Computed values

RbNiI3 in P63/mmc
functional: r2SCAN+rVV10
maximum local moment m_max: 1.41 μ_B
magnetization: 0.00 T
ferromagnetic stabilization energy relative to the lowest competing magnetic order: -25 meV per magnetic atom

Gd(OH)2Cl·H2O in P21/m
functional: r2SCAN+rVV10
maximum local moment m_max: 6.88 μ_B
magnetization: 0.00 T
ferromagnetic stabilization energy relative to the lowest competing magnetic order: -1 meV per magnetic atom

CsCuCl3 in R-3
functional: r2SCAN+rVV10
maximum local moment m_max: 0.54 μ_B
magnetization: 0.00 T
ferromagnetic stabilization energy relative to the lowest competing magnetic order: -8 meV per magnetic atom
experiment: CsCuCl3 (phase not stated): ordered moment = 0.58 μB (for Cu, 4.2 K, neutron diffraction)

EuBe2As2 in P-3m1
functional: DFT-r2SCAN
maximum local moment m_max: 6.80 μ_B
magnetization: 0.89 T
abs(P(EF)): 100 %
ferromagnetic stabilization energy relative to the lowest competing magnetic order: 6 meV per magnetic atom

Hf3V2Pt3C in P6_3/mcm, hexagonal
functional: DFT-r2SCAN
maximum local moment m_max: 1.40 μ_B
magnetization: 0.00 T
abs(P(EF)): 0.0 %
ferromagnetic stabilization energy relative to the lowest competing magnetic order: -55 meV per magnetic atom

Co3Ir in P63/mmc
functional: DFT-r2SCAN
maximum local moment m_max: 2.02 μ_B
magnetization: 1.60 T
abs(P(EF)): 59 %
ferromagnetic stabilization energy relative to the lowest competing magnetic order: 44 meV per magnetic atom

Sr2CuRhO6 in I4/m
functional: DFT-r2SCAN
maximum local moment m_max: 1.15 μ_B
magnetization: 0.39 T
abs(P(EF)): 100 %
ferromagnetic stabilization energy relative to the lowest competing magnetic order: 9 meV per magnetic atom

Mg4Ni2TiO8 in I4/mmm, tetragonal
functional: DFT-HSE06
maximum local moment m_max: 1.68 μ_B
magnetization: 0.00 T

NiFeF5 in C2, monoclinic
functional: r2SCAN+U
maximum local moment m_max: 3.99 μ_B
magnetization: 0.00 T
ferromagnetic stabilization energy relative to the lowest competing magnetic order: -60 meV per magnetic atom

LiMn2ScO6 in R3, rhombohedral
functional: r2SCAN+U
remark: the magnetic order is undecided
maximum local moment m_max: 2.63 μ_B
magnetization: 0.70 T
ferromagnetic stabilization energy relative to the lowest competing magnetic order: -1 meV per magnetic atom

V6FeRh in Pm-3, cubic
functional: DFT-r2SCAN
maximum local moment m_max: 1.95 μ_B
magnetization: 0.00 T
abs(P(EF)): 0.0 %
ferromagnetic stabilization energy relative to the lowest competing magnetic order: -64.7 meV per magnetic atom

inverse trirutile Cr2WO6 in P4_2/mnm, tetragonal
functional: r2SCAN+rVV10
maximum local moment m_max: 2.35 μ_B
magnetization: 0.00 T
ferromagnetic stabilization energy relative to the lowest competing magnetic order: -24 meV per magnetic atom
experiment: ordered moment = 2.14 μB (for Cr, 4.2 K)

SrThF4 in I4/mcm, tetragonal
functional: DFT-r2SCAN
maximum local moment m_max: 0.06 μ_B
magnetization: 0.00 T
abs(P(EF)): 0.0 %
ferromagnetic stabilization energy relative to the lowest competing magnetic order: -10.6 meV per magnetic atom

Mn(NH2)2 in Ibam
functional: r2SCAN+rVV10
maximum local moment m_max: 3.74 μ_B
magnetization: 0.00 T
ferromagnetic stabilization energy relative to the lowest competing magnetic order: -300 meV per magnetic atom

Li4Ba7Co4O17 in P-43m
functional: r2SCAN+U
maximum local moment m_max: 2.96 μ_B
magnetization: 0.00 T
ferromagnetic stabilization energy relative to the lowest competing magnetic order: -16 meV per magnetic atom

KCuFeF6 in Cc, monoclinic
functional: DFT-r2SCAN
maximum local moment m_max: 3.95 μ_B
magnetization: 0.00 T
ferromagnetic stabilization energy relative to the lowest competing magnetic order: -49 meV per magnetic atom